An Os-on-Ti substitution (Os_Ti) in tetragonal SrTiO3 in I4/mcm (charge +2, spin 1, about C1 symmetry, nucleus: O with 1 Os at 1.93 Å, 1 Ti at 2.06 Å and 2 Sr at 2.74 to 2.77 Å, 1.93 Å from the atom with the most spin) was studied in r2SCAN on HSE06 geometries (remark: some of the distortion may be the host's own), where its ¹⁷O nuclear quadrupole coupling e²Qq/h equals -4.41 MHz and its net unpaired spin inside the atomic Voronoi polyhedron equals 0.167 electrons.
An ordered monolayer of the alkyne C20H38 (R-C≡CH → RCC* + ½ H2, R = octadecyl) on uncoated RuAl(110) substrate was studied in BEEF-vdW on rev-vdW-DF2 geometries (remark: this kind of calculation missed its lab check; r2SCAN+rVV10's magnetism here may be an artefact), where its packing density with the lowest energy per molecule among 3.19, 3.99 and 5.32 equals 3.99 molecules/nm².
the third intermediate in the aqueous cleavage of the Si-N bond of SiF3-N(CH3)SiH3 (a cluster model of SiCN) by OH⁻ (3 further explicit waters, etchant at 1 mol/L, associative path; at this point: adduct) was studied in B3LYP-D4/C-PCM, where its distance between the central Si and the leaving N equals 2.051 Å, its length of the new Si-O bond equals 1.590 Å and its new bond–leaving group bond angle equals 89 degrees.
Within RPBE on rescaled rev-vdW-DF2 geometries, one Sn atom filling a single Al vacancy in the top atomic layer of the Al-terminated (100) facet of NiAl (remark: the same calculation in rev-vdW-DF2 missed its lab check on pure metals; the clean slab may be magnetic) is found to have an energy to substitute tin for aluminum, with solid α-tin and solid aluminum as reservoirs of -0.20 eV.
polar orthorhombic (Pca21) Hf0.5Zr0.5O2 with Ba on 3.12% of the cation sites and compensating vacancies on 1.56% of the O sites ((111) film at -2% biaxial strain, one quasi-random Zr16Hf15BaO63 cell, uniform polarization reversal with the polar and spacer layers swapping roles) was studied in r2SCAN+rVV10 (remark: not checked against measurements), where its polarization reversal barrier equals 55.3 meV per formula unit, its energy of the switched state relative to the initial state, with the dopant sites unchanged equals 41.6 meV per formula unit, its Psp (half the switching charge along c) equals 51.5 μC cm⁻² and its spontaneous polarization in the film thickness direction equals 30.7 μC cm⁻².
Within r2SCAN+rVV10, the Pt(111)/Pca2_1-Hf0.5Zr0.5O2(111)/Pt(111) junction in short circuit (6 cation planes thick, ordered alloy, fcc Pt strained to fit the film, abrupt single-domain model, polarization counted from cubic fluorite, with 1/2 N added for each outermost cation at its top interface, polarized toward the top interface, at the interface that the polarization points toward) (remark: not checked against measurements; an electrode reconstructed) is found to have an areal density of N-N bonds of 2.2 per nm², a shortest length of N-N bonds of 1.21 Å and a mean length of N-N bonds of 1.21 Å.
Within rev-vdW-DF2, N2H4(a) → NH2NH(a) + H(a) on Ir(111) precovered with 1.9 hexafluoroacetylacetonato ligands/nm² (1.61 nm² cell, hfac: hexafluoroacetylacetonate) (remark: this method missed its lab check on clean surfaces' barriers; the barrier may be too high, as the path starts above the reactants' lowest state; the clean surface's cell may differ in width) is found to have an ETS(covered) − ETS(clean), both relative to the gas phase of -0.16 eV.
Within r2SCAN+rVV10, polar orthorhombic (Pca21) Hf0.5Zr0.5O2 with La on 6.25% of the cation sites and Cl on 3.12% of the anion sites (stress-free, one quasi-random Hf15Zr15La2O62Cl2 cell) is found to have a mean atomic charge of La from Bader analysis of 2.16 e, a mean atomic charge of Hf from Bader analysis of 2.72 e, a mean atomic charge of Zr from Bader analysis of 2.67 e, a mean atomic charge of O from Bader analysis of -1.35 e and a mean atomic charge of Cl from Bader analysis of -0.69 e.
Within r2SCAN ΔSCF on r2SCAN+rVV10 geometries, a surface Hf atom (bonded to 3 O and 4 F, and to N of the adsorbate; 2.7 Å below the adsorbate-free surface's top heavy atom) beside intact adsorbed N2 on amorphous HfO2 with 6.7 F per nm² (coverage 0.84 per nm²) (remark: its lab check passed, but had no case like this; one small patch, and a learned potential made the glass; the surface is metastable, as it has a lower form; its calibration, in a metal, may not carry over; less sure for a transition metal in a compound) is found to have an EB(Hf 4f7/2) (adsorbate-free surface E_vac = 0, calibrated to one experimental line) of 22.82 eV.
An ordered monolayer of the carboxylic acid C11H5F17O2 (R-COOH → RCOO* + ½ H2, R = 1H,1H,2H,2H-perfluorodecyl) on bare CoSi2(111), ending in a Si-Co-Si trilayer (2.34 × 10¹⁴ molecules/cm², 2 per cell) was studied in rev-vdW-DF2 (remark: this kind of calculation missed its lab check; such changes were mostly too negative), where its work function difference (coated minus uncoated) equals -1.08 eV.
Within r²SCAN, an O atom (bonded to 3 Ga; 3.70 Å from the defect) at interstitial H (charge +1; as a hydroxyl; nearest metals Ga at 2.4 Å, Zn at 2.5 Å, Ga at 3.0 Å, Ga at 3.1 Å and Ga at 3.2 Å) in amorphous Ga-Zn-O with Ga:Zn = 5:1 (remark: such values missed their lab check; a learned potential made the glass) is found to have a C_Q(¹⁷O) of 6.35 MHz and an asymmetry parameter η of the electric field gradient tensor of 0.16.
The reaction H(surface) + 1/2 Cl2(g) → Cl(surface) + 1/2 H2(g) on mixed H/Cl-terminated Ge(100)-(2×1), made from the one-H-per-dimer-atom surface by replacing 6.3 H per nm² with Cl (surface area of 1.28 nm² per cell) was studied in RPBE//r2SCAN+rVV10 (remark: r2SCAN+rVV10 missed its lab check on metals), where its mean ΔE_rxn from zero up to this coverage equals -1.35 eV.
Within r²SCAN, an O atom (bonded to 3 In and 1 Ga; 3.78 Å from the defect) at an O vacancy with one H 3.6 Å away (charge -1; as H on metal; the missing O was bonded to 2 In and 1 Zn; the metals nearest to the vacant site are In at 1.6 Å, In at 2.1 Å, In at 2.2 Å, Zn at 2.6 Å and Zn at 3.1 Å) in amorphous multicomponent oxide with In, Ga and Zn cations in a mole ratio of 3:1:1 (remark: such values missed their lab check; a learned potential made the glass; it may ionize in a larger cell; metals trap two of the electrons, and in HSE06 such forms are almost never as stable as charge +1; the sign means little, as η is near 1) is found to have a C_Q(¹⁷O) of -2.57 MHz and an asymmetry parameter η of the electric field gradient tensor of 0.99.
Within r2SCAN with HSE06 band edges, interstitial Ru in MgZn7Se8 in F-43m (an ordered alloy, in the growth that favours it most, with chemical potentials relative to the elements of 0 eV for Ru) (remark: a lower state may be missing; an unsure finite-size correction; not checked against measurements) is found to have a defect formation energy at the valence band maximum (q = +3) of 1.46 eV.
Within r2SCAN+rVV10, a gain peak (mostly the antisymmetric C-H stretch of CH3 bonded to C) in the infrared difference spectrum (after less before, reacting groups only, field normal to the surface, 20 cm-1 line width) of the step N-H* + Si(nPr)(OMe)3 → N-Si(nPr)(OMe)2* + MeOH on (0001) surface of β-Si3N4 bearing 6.0 NH2 and 6.0 NH per square nanometer (in-plane cell area of 1.5 nm²) (remark: not checked against measurements; the product may have lower forms) is found to have an IR intensity gained per cell (single-line equivalent at equal height) of 46 km/mol.
A Zn atom (with a share of the trapped electrons; neighbours O at 1.92, 2.03 and 2.11 Å; nearest metal In at 2.56 Å; 1.76 Å from the defect) at an O vacancy with one H 3.7 Å away (charge -1; as H on metal; the missing O was bonded to 2 In and 2 Zn; the metals nearest to the vacant site are Zn at 1.8 Å, In at 2.0 Å, Zn at 2.3 Å, In at 2.7 Å and In at 3.4 Å) in amorphous In-Ga-Zn oxide (In:Ga:Zn = 5:1:6) was studied in LAK on r2SCAN geometries (remark: such values missed their lab check; a learned potential made the glass; it may ionize in a larger cell; metals trap two of the electrons, and in HSE06 such forms are almost never as stable as charge +1), where its C_Q(⁶⁷Zn) equals -19.6 MHz and its asymmetry parameter η of the electric field gradient tensor equals 0.68.